Simulation summary

PBEsol gives perovskite BaTiO3 with 1 Na for Ba and 1 Nb for Ti in 8 formula units (one quasi-random cell, stress-free, space group R3m, pseudocubic axes a ≤ b ≤ c) (remark: the same calculation in PBEsol on the r2SCAN+rVV10 structure missed its lab check) a high-frequency dielectric constant along a of 5.94, an ε_∞ along b of 5.94 and an ε_∞ (E ∥ c) of 5.94.
LDA gives a (001) superlattice composed of the perovskites SrTiO3 and LaScO3 (1/1 period, free-standing, monoclinic Pc, a_pc ≤ b_pc) (remark: the same calculation in PBEsol on the r2SCAN+rVV10 structure missed its lab check) a high-frequency dielectric constant along a of 5.45, an ε_∞ along b of 5.45 and an ε_∞ (E ∥ c) of 5.44.
LDA gives a (110) MgO/ZnO superlattice in the rock-salt structure (2 and 1 cation planes in turn, stress-free, space group Immm, pseudocubic axes a ≤ b) (remark: the same calculation in PBEsol on the r2SCAN+rVV10 structure missed its lab check) a high-frequency dielectric constant along a of 3.65, an ε_∞ along b of 3.65 and an ε_∞ (E ∥ c) of 3.78.
PBEsol predicts that anatase-type TiO2 containing 1 interstitial Li and 1 Ti-site In for every 16 formula units (most favorable arrangement found, P1 symmetry, no external stress, a ≤ b in the ideal anatase frame) (remark: the same calculation in PBEsol on the r2SCAN+rVV10 structure missed its lab check; functionals give different space groups) has a high-frequency dielectric constant along a of 6.56, an ε_∞ along b of 6.51 and an ε_∞ (E ∥ c) of 6.02.
PBEsol on r2SCAN+rVV10 geometries gives a (111) superlattice of rock-salt MgO and CaO (2 and 2 cation planes in turn, stress-free, space group R-3m, pseudocubic axes a ≤ b ≤ c) (remark: this method missed its lab check) a high-frequency dielectric constant along a of 3.66, an ε_∞ along b of 3.66 and an ε_∞ (E ∥ c) of 3.66.
LDA gives a (001) superlattice of perovskite BaTiO3 and BaZrO3 (2 and 2 cation planes in turn, stress-free, space group Pnc2, pseudocubic axes a ≤ b) (remark: the same calculation in PBEsol on the r2SCAN+rVV10 structure missed its lab check) a high-frequency dielectric constant along a of 5.20, an ε_∞ along b of 5.20 and an ε_∞ (E ∥ c) of 5.47.
PBEsol on r2SCAN+rVV10 geometries predicts that yttrium- and antimony-doped TiO2 anatase (1 Y and 1 Sb in place of titanium in 16 formula units) (most favorable arrangement found, C2 symmetry, no external stress, a ≤ b in the ideal anatase frame) (remark: this method missed its lab check) has a high-frequency dielectric constant along a of 6.31, an ε_∞ along b of 6.31 and an ε_∞ (E ∥ c) of 5.80.
PBEsol on r2SCAN+rVV10 geometries predicts that perovskite (BaTiO3)_8 containing 6 Ba-site Nd and 6 Ti-site Al (one quasi-random cell, stress-free, space group Ama2, pseudocubic axes a ≤ b ≤ c) (remark: this method missed its lab check) has a high-frequency dielectric constant along a of 5.06, an ε_∞ along b of 5.06 and an ε_∞ (E ∥ c) of 5.06.
PBEsol on r2SCAN+rVV10 geometries predicts that zinc- and antimony-doped TiO2 anatase (2 Zn and 4 Sb in place of titanium in 12 formula units) (lowest arrangement found, stress-free, space group Cc, the ideal anatase cell's axes a ≤ b) (remark: this method missed its lab check) has a high-frequency dielectric constant along a of 5.18, an ε_∞ along b of 5.21 and an ε_∞ (E ∥ c) of 5.07.
PBEsol gives a (001) superlattice of perovskite SrTiO3 and SrHfO3 (3 and 1 cation planes in turn, stress-free, space group Pc, pseudocubic axes a ≤ b) (remark: the same calculation in PBEsol on the r2SCAN+rVV10 structure missed its lab check; its symmetry isn't settled) a high-frequency dielectric constant along a of 5.49, an ε_∞ along b of 5.49 and an ε_∞ (E ∥ c) of 5.65.
PBEsol gives perovskite SrHfO3 with 1 In for Hf and 1 F for O in 8 formula units (lowest arrangement found, stress-free, space group P1, pseudocubic axes a ≤ b ≤ c) (remark: the same calculation in PBEsol on the r2SCAN+rVV10 structure missed its lab check) a high-frequency dielectric constant along a of 4.35, an ε_∞ along b of 4.35 and an ε_∞ (E ∥ c) of 4.26.
LDA gives rutile-phase TiO2 in which, per 16 formula units, V occupies 4 of the Ti sites and 1 Ti site is left empty (most stable of the configurations tested, unstressed C2 structure, axes as in ideal rutile with a ≤ b) (remark: the same calculation in PBEsol on the r2SCAN+rVV10 structure missed its lab check) a high-frequency dielectric constant along a of 7.76, an ε_∞ along b of 7.76 and an ε_∞ (E ∥ c) of 8.44.